Q: What does HSE06 give for monoclinic Al2Cu2SeS3 (C2, monoclinic) (+1% uniaxial strain along [010])?
A: The distance from selenium to the furthest atom in its first coordination sphere is 2.458 angstrom and the average transverse strain is -0.358 %.

Q: What does r²SCAN give for orthorhombic CuNaSe (Cmcm, orthorhombic) (at 6 GPa)?
A: The distance from selenium to the furthest atom in its first coordination sphere is 2.260 angstrom and the ΔV/V0 is -15.07 %.

Q: What does rVV10 give for monoclinic Ti2SSe3 (Pm, monoclinic) (-3% uniaxial strain along [100])?
A: The distance from selenium to the furthest atom in its first coordination sphere is 2.599 angstrom and the average transverse strain is 0.377 %.

Task: estimate the r2SCAN+D3(BJ) result for monoclinic AlInSe3 (C2/m, monoclinic) (at 6 GPa).
Answer: distance from selenium to the furthest atom in its first coordination sphere 2.739 angstrom and ΔV/V0 -12.90 %

Task: estimate the r²SCAN result for monoclinic Al2SSe2 (Cc, monoclinic) (+1% biaxial strain in the (010) plane).
Answer: distance from selenium to the furthest atom in its first coordination sphere 2.449 angstrom and ε⊥ (normal to the (010) plane) -0.560 %

Task: estimate the r²SCAN result for orthorhombic ZrHgCu2Se2Te2 (Fmm2, orthorhombic) (-1% biaxial strain in the (100) plane).
Answer: distance from selenium to the furthest atom in its first coordination sphere 2.737 angstrom and ε⊥ (normal to the (100) plane) 1.105 %

Task: estimate the r²SCAN result for orthorhombic HgAg2GeSe2Te2 (Fmm2, orthorhombic) (-1.5% uniaxial strain along [100]).
Answer: distance from selenium to the furthest atom in its first coordination sphere 2.795 angstrom and average transverse strain 0.520 %

Task: estimate the r²SCAN result for orthorhombic Sr2GeSe4 (Ama2, orthorhombic) (-1.5% biaxial strain in the (001) plane).
Answer: distance from selenium to the furthest atom in its first coordination sphere 2.376 angstrom and ε⊥ (normal to the (001) plane) 1.055 %

Q: What does r²SCAN give for Cd2Zn3S2Se3 (Imm2) (+0.5% biaxial strain in the (001) plane)?
A: The distance from selenium to the furthest atom in its first coordination sphere is 2.631 angstrom and the ε⊥ (normal to the (001) plane) is -0.634 %.

Q: What does r²SCAN give for monoclinic Y4AsP2Se (P2/m, monoclinic) (-1.5% biaxial strain in the (001) plane)?
A: The distance from selenium to the furthest atom in its first coordination sphere is 2.919 angstrom and the ε⊥ (normal to the (001) plane) is 1.102 %.

Q: What does HSE06+D3 give for orthorhombic BSeCl (Amm2, orthorhombic) (-1% uniaxial strain along [010])?
A: The distance from selenium to the furthest atom in its first coordination sphere is 1.960 angstrom and the average transverse strain is 0.048 %.

Task: estimate the r²SCAN result for orthorhombic Pb3SnSTeSe2 (Pmm2, orthorhombic) (-1% uniaxial strain along [100]).
Answer: distance from selenium to the furthest atom in its first coordination sphere 3.338 angstrom and average transverse strain 0.319 %

Task: estimate the rVV10 result for orthorhombic SnSe (Fmm2, orthorhombic) (at 1 GPa).
Answer: distance from selenium to the furthest atom in its first coordination sphere 3.035 angstrom and ΔV/V0 -3.473 %

Q: What does r²SCAN give for orthorhombic Sn2Al2Se3S (Fmm2, orthorhombic) (-3% uniaxial strain along [010])?
A: The distance from selenium to the furthest atom in its first coordination sphere is 2.428 angstrom and the average transverse strain is 0.925 %.

Task: estimate the r2SCAN+D3(BJ) result for monoclinic TiHf2SSe5 (Cm, monoclinic) (at 6 GPa).
Answer: distance from selenium to the furthest atom in its first coordination sphere 2.631 angstrom and ΔV/V0 -11.44 %

Q: What does r2SCAN+D3(BJ) give for monoclinic As2Se3 (P2_1/c, monoclinic) (+2.25% biaxial strain in the (010) plane)?
A: The distance from selenium to the furthest atom in its first coordination sphere is 2.456 angstrom and the ε⊥ (normal to the (010) plane) is -1.014 %.

Task: estimate the r2SCAN+D3(BJ) result for monoclinic Ti3Se2S4 (C2/m, monoclinic) (at 1 GPa).
Answer: distance from selenium to the furthest atom in its first coordination sphere 2.542 angstrom and ΔV/V0 -2.788 %

Task: estimate the PBEsol result for monoclinic SnPbBa2Se3S (Pm, monoclinic) (+1% uniaxial strain along [001]).
Answer: distance from selenium to the furthest atom in its first coordination sphere 3.264 angstrom and average transverse strain -0.338 %

Q: What does r²SCAN give for monoclinic Ge2BiSbSe5 (Cm, monoclinic) (+1% uniaxial strain along [100])?
A: The distance from selenium to the furthest atom in its first coordination sphere is 3.459 angstrom.

Task: estimate the HSE06+D3 result for monoclinic TeSe2 (C2, monoclinic) (-1% uniaxial strain along [010]).
Answer: distance from selenium to the furthest atom in its first coordination sphere 2.565 angstrom and average transverse strain 0.252 %

Task: estimate the r²SCAN result for Sc2Se2Te (Immm) (+0.5% biaxial strain in the (100) plane).
Answer: distance from selenium to the furthest atom in its first coordination sphere 2.715 angstrom and ε⊥ (normal to the (100) plane) -0.241 %

Q: What does PBEsol give for monoclinic Sn3GeSe4 (Cm, monoclinic) (at 1 GPa)?
A: The distance from selenium to the furthest atom in its first coordination sphere is 3.034 angstrom and the ΔV/V0 is -5.063 %.

Task: estimate the r2SCAN+D3(BJ) result for orthorhombic TeSe3O8 (Ama2, orthorhombic) (-2% uniaxial strain along [010]).
Answer: distance from selenium to the furthest atom in its first coordination sphere 1.811 angstrom and average transverse strain 0.508 %

Q: What does r²SCAN give for monoclinic Ag2SrBaS2Se (Cm, monoclinic) (at 1 GPa)?
A: The distance from selenium to the furthest atom in its first coordination sphere is 3.219 angstrom and the ΔV/V0 is -2.047 %.